First-principles data

Within r2SCAN+D3(BJ), Au3Cu (space group Pm-3m) is found to have a mean Fermi velocity of 9.031 10⁵ m/s.
the barium beryllium antimonide BaBe2Sb2 (space group I4/mmm) was studied in SCAN, where its volume equals 24.4 Å³ per atom.
Within evGW0@r2SCAN, the strontium lead sulfide SrPbS2 (space group R-3m) is found to have a calculated band gap of 2.72 eV.
Within SCAN+rVV10, the Nb-W-Mo compound Nb3W2Mo (space group Amm2) is found to have a density of states within about 0.2 eV of the Fermi level of 0.607 states/eV per atom.
ordered Mg0.6Zn0.4O (space group C2/m) was studied in DSH, where its calculated smallest direct gap equals 6.442 eV.
the Ba-Hg-Sn compound BaHgSn (space group P-6m2) was studied in r2SCAN, where its lowest optical phonon at the zone centre (negative if imaginary) equals 20.55 cm⁻¹.
Cu2RuBr6 (space group R-3) was studied in r2SCAN, where its largest spin moment on one atom equals 0.676 μB.
Within PBEsol, the Pt-Cu-Al compound PtCu2Al (space group P2/m) (remark: without LO-TO splitting) is found to have a top optical phonon of 329 cm⁻¹.